{"formula": "Mo4Cr3", "sg": "#191", "case": "Vac_Cr^{0}, 28 atoms/cell", "xc": "DFT (LDA)", "mean density of states in a window of roughly ±0.4 eV centred on EF [states/eV per atom]": 1.064}
{"formula": "Ti2FeAl3", "sg": "#194", "xc": "LDA (VWN)", "mean density of states in a window of roughly ±0.4 eV centred on EF [states/eV per atom]": 1.051, "maximum spin magnetic moment on a single atom [μ_B]": 0.000}
{"formula": "ordered Sr0.5Ca1.5Si0.25Ge0.75", "sg": "#6", "xc": "PET-OMat-S+D3(BJ) (machine-learned potential)", "G_VRH [GPa]": 22.77, "VRH-averaged elastic modulus E [GPa]": 56.63, "highest Gamma-point phonon wavenumber of the calculated cell [cm-1]": 258.6, "ΔE_mix vs. Pmc21 SrCa3Ge2 and Pmc21 SrCa3Si2 [meV atom⁻¹]": 0.475, "Poisson's ratio (Voigt–Reuss–Hill average)": 0.244, "aggregate compressional wave velocity VP [km/s]": 4.544}
{"formula": "IrSn2", "sg": "#225", "case": "Rh_Ir, sublattice concentration 1/8", "xc": "DFT-HSE06", "mean density of states in a window of roughly ±0.4 eV centred on EF [states/eV per atom]": 0.346}
{"formula": "Ag2CdSnS4", "sg": "#6", "case": "P_S (site 2 of 4), sublattice concentration 1/16", "xc": "DFT-r2SCAN", "lattice parameter along the a axis [Å]": 6.783, "unit-cell parameter b [Å]": 3.993, "unit-cell parameter c [Å]": 7.276, "average nearest-neighbor distance at the 4-coordinate dopant site [Å]": 2.479, "ΔV_atom/V_atom [%]": -0.761}
{"formula": "GaAl2B2As5(11-20) slab", "sg": "#160", "case": "film 3.8 angstroms in thickness", "xc": "DFT-HSE06", "electron affinity χ [eV]": 4.09}
{"formula": "ordered Mg0.4Zn0.4Cd0.2O", "sg": "#44", "xc": "DFT-r2SCAN", "formation energy from the elements [eV atom⁻¹]": -2.05}
{"formula": "Heusler MnCo2Si", "case": "Ir_Mn, sublattice concentration 1/8", "xc": "DFT-r2SCAN", "mean density of states in a window of roughly ±0.4 eV centred on EF [states/eV per atom]": 0.358, "electron spin polarization in an energy window around EF [%]": 46.21, "net magnetic moment of the simulation cell (spin only) [μ_B]": 39.24, "maximum spin magnetic moment on a single atom [μ_B]": 3.199}
{"formula": "Hf2TaPt9", "sg": "#123", "case": "Ti_Hf, sublattice concentration 1/4", "xc": "DFT-r2SCAN", "mean density of states in a window of roughly ±0.4 eV centred on EF [states/eV per atom]": 0.560, "electron spin polarization in an energy window around EF [%]": 19.74, "maximum spin magnetic moment on a single atom [μ_B]": 0.734}
{"formula": "Ba2PdPH(100) slab", "sg": "#11", "case": "film 13.0 angstroms in thickness", "xc": "DFT (LDA)", "remark": "doubtful: it includes the strain energy of another functional's geometry", "γ_surf [J/m^2]": 0.29}
{"formula": "ordered CdSe0.5Te0.5", "sg": "#156", "case": "I_Te, sublattice concentration 1/9", "xc": "PBEsol+D3(BJ)", "remark": "doubtful: it includes the strain energy of another functional's geometry", "energy of substitution [eV]": 0.01}
{"formula": "β-BaZrF6(110) slab", "case": "film 9.5 angstroms in thickness", "xc": "DFT-r2SCAN", "electron affinity χ [eV]": 1.85}